First-principles data

With scalar-relativistic r2SCAN, we obtain for a single gas-phase pair of neutral Zn and Os atoms (lowest state found, head-on (180° c.m. scattering), c.m. energies) (remark: not checked against measurements; lacks spin-orbit coupling, which matters here) a distance of closest approach at 1 eV of 1.943 Å, a distance of closest approach at 3 eV of 1.823 Å, a distance of closest approach at 10 eV of 1.608 Å, a distance of closest approach at 30 eV of 1.372 Å and a distance of closest approach at 100 eV of 1.104 Å.

With r2SCAN+rVV10, we obtain for a 4-atom Mo cluster on TiN(111), with a full layer of O in the places of the next N, and H on one O in three (remark: an idealized termination; this method missed its lab check; reactions weren't searched for, so a lower one may exist) a ΔE (surface-bond-breaking vs lowest-energy intact configuration) of -2.21 eV.

With r2SCAN, we obtain for Ta–Si vacancy pair in TaSi$_{2}$ in P6$_{2}$22, #180 (remark: not checked against measurements; a lower path may exist) a pressure derivative of the migration enthalpy, ∂H$_{m}$/∂p, for hops along c of 0.0 Å^3, a harmonic TST attempt frequency (Vineyard) for hops along c of 27 THz and a modulus of the saddle-point imaginary phonon frequency for c-axis migration of 2.2 THz.

Calculations on a substitutional Al impurity at the Hf site in monoclinic HfO$_{2}$ in P2$_{1}$/c, #14 with r2SCAN with HSE06 band edges + a polaron self-interaction correction (remark: a charge may not be stable; such peaks were too low in GaN; this method missed its lab check on levels) yield a luminescence band maximum for radiative capture of an electron by the defect with charge 0 of 3.28 eV.

With LAK ΔSCF on r2SCAN geometries, we obtain for an O atom (neighbours Ga at 1.93 Å (which has 5 O), Zn at 1.93 Å (5 O), Zn at 1.96 Å (3 O), In at 2.54 Å (6 O); 2.88 Å from the defect) at interstitial H (charge -1; as H on metal; nearest metals Zn at 1.6 Å, Zn at 1.7 Å, In at 3.2 Å, In at 3.2 Å and Ga at 3.3 Å) in amorphous form of InGaZnO$_{4}$ (remark: not checked against measurements; a learned potential made the glass; usually not the lowest form at this charge; without the cell's charged background, about 0.2 eV higher per unit of positive charge) a ΔE$_{B}$(O 1s) with respect to the pristine-film O average of -0.34 eV.

Calculations on the gas-phase ion-pair formation e⁻ + GePhCl3 → GePhCl2⁺ + Cl⁻ + e⁻ with r2SCAN-D4//ωB97X-D3(BJ) (remark: not checked against measurements) yield an E$_{th}$ (thermochemical, 0 K) of 7.56 eV.

With r2SCAN+rVV10, we obtain for the reaction Hf(NEtMe)4 → C12H31HfN4* + H* (by C-H scission; Hf(NEtMe)4 = tetrakis(ethylmethylamido)hafnium) at a full inhibitor layer of trimethoxy(propyl)silane (bound by Si(nPr)(OMe)3 → SiC5H13O2* + CH2O* + ½ H2; 2.0 per nm²), less one molecule per cell, on clean W(110) surface (1.48 nm² supercell) (remark: an unconfirmed saddle; the reference layer relaxed to a lower form) a Bader atomic charge of the W atom taking part in the reaction, at the transition state of 0.15 e, a Bader atomic charge of the C atom taking part in the reaction, at the transition state of 0.33 e and a Bader atomic charge of the H atom taking part in the reaction, at the transition state of -0.28 e.

Calculations on anatase TiO$_{2}$ co-doped with 1 N and 1 F on O sites per 16 formula units (most stable configuration found, fully relaxed cell, orthorhombic Pmm2, parent anatase axes with a ≤ b) with LDA (remark: the same calculation in r2SCAN+rVV10 missed its lab check) yield a frequency of the a-polarised soft phonon of 248 1/cm, a soft-mode frequency (E ∥ b) of 175 1/cm, a frequency of the soft mode polarized along c of 340 1/cm, an a-axis soft-mode contribution normalized to the a-axis ionic dielectric constant of 0.45, a proportion of the ionic dielectric response along b arising from the soft phonon of 0.12 and a soft-mode fraction of the ionic dielectric constant along c of 0.48.

Calculations on a substitutional P impurity at the Cd site in zinc-blende CdS in F-43m, #216 with HSE06 yield a trap level E$_{t}$ − E$_{v}$ (+3/+1) of 0.96 eV and a trap depth E$_{c}$ − E$_{t}$ (+3/+1) of 1.15 eV.

Calculations on MgPd$_{2}$ in Pnma, #62 (at the r2SCAN equilibrium geometry, lattice constants ordered b < a < c) with r2SCAN yield a ρλ along the a axis at constant λ of 14.5 ×10⁻¹⁶ Ω m², a ρ₀λ product along b (constant mean free path approximation) of 29.7 ×10⁻¹⁶ Ω m², a c-axis ρ₀λ figure of merit in the constant-mean-free-path approximation of 16.1 ×10⁻¹⁶ Ω m² and a resistivity × mean free path (constant MFP, based on direction-averaged conductivity) of 18.2 ×10⁻¹⁶ Ω m².

Calculations on the gas-phase dissociation InMe3(NCMe)⁻ → InMe3⁻ + MeCN (NCMe: acetonitrile) with ωB97M-V//ωB97X-D3(BJ) (remark: not checked against measurements) yield a ΔE$_{diss}$(0 K) of 0.36 eV.

Calculations on the gas-phase reaction SnMe3(NEt2) → SnMe3(NHEt) + C2H4 with PBE0-D3(BJ) yield a magnitude of the imaginary vibrational frequency at the first-order saddle point of 1084 1/cm, an interatomic distance between carbon and hydrogen in the transition state, for the bond that breaks of 1.679 Å, an interatomic distance between nitrogen and carbon in the transition state, for the bond that breaks of 1.546 Å and a r‡(N···H), forming of 1.157 Å.